DFT results

compound, space group, method, computed E_gap [eV]
Sc₈Ga₂Bi, No. 12, r2SCAN, 0.00
LaNbMnGe₂, No. 119, r2SCAN, 0.00